Simulation summary

Calculations on Ti2SnN (R-3m) with r²SCAN yield a volume of 14.7 Å³/atom.